Calculated properties

According to r2SCAN, Au4Hg3 in Immm has an electronic DOS in a window of about ±0.2 eV centered on the Fermi energy of 0.291 states/eV per atom.